First-principles data

Crystal, Space group, System, Theory, Remark, Surface energy [J/m2]
AgCdInSe3, Cm, "(010) surface, 10.7 Å film", r2SCAN, -, 0.3
LaAg2Si2, No. 139, "(100) surface plane, film thickness 4.3 Å", SCAN+rVV10, doubtful: it includes the strain energy of another functional's geometry, 1.5
GaAl3BAs5, No. 160, "(11-20) surface plane, film thickness 5.8 Å", PET-OMAD-S+D3(BJ) (machine-learned potential), -, 0.9
Zn2STe, No. 160, "(11-20) surface plane, film thickness 6.1 Å", WC, -, 0.4
Au5Cu4Ga2, No. 12, "(001) surface plane, film thickness 9.6 Å", PBEsol, -, 1.0
Pt3In2Sb, Cmcm, "(010) surface, 10.6 Å film", r2SCAN, -, 1.0
CsSrBiBr6, No. 149, "(11-20) surface plane, film thickness 15.3 Å", r2SCAN, -, 0.2
TlCdInBr6, No. 149, "(11-20) surface plane, film thickness 14.0 Å", HSE06, -, 0.1
Cs2BiF6, No. 225, "(111) surface plane, film thickness 21.5 Å", HSEsol, doubtful: it includes the strain energy of another functional's geometry, 0.0
Cs2MnF2Cl4, No. 139, "(100) surface plane, film thickness 6.9 Å", HSE06, -, 0.1
Ba2Cu2Cd2S5, No. 12, "(100) surface plane, film thickness 19.9 Å", optB88-vdW, doubtful: it includes the strain energy of another functional's geometry, 0.7
Ti5Ru4Al, No. 123, "(110) surface plane, film thickness 6.5 Å", r2SCAN, -, 2.5
TiCoAl2, No. 166, "(11-20) surface plane, film thickness 6.9 Å", PET-OMat-S (machine-learned potential), -, 1.5
Ag3Al, No. 187, "(11-20) surface plane, film thickness 4.3 Å", PBEsol, -, 1.3
InAlSb2, No. 160, "(11-20) surface plane, film thickness 11.2 Å", PBEsol, -, 0.5
Cr5Co, No. 65, "(100) surface plane, film thickness 5.9 Å", MACE-MPA-0 (machine-learned potential), -, 2.7